Computed values

Crystal	Space group	Theory	N(E) within ~0.2 eV of EF [states/eV per atom]
TaWSi2C4	P3m1	GGA-PBEsol	0.306